Computed values

| Crystal | Space group | Case | Method | Remark | Total spin moment per cell [μ_B] | max. atomic spin moment m$_s$ [μ_B] |
|---|---|---|---|---|---|---|
| orthorhombic ordered PbSe$_{0.5}$Te$_{0.5}$ | Pmmn | neutral Pb on the Te site, 32-atom cell | SCAN | doubtful | 0.255 | 0.081 |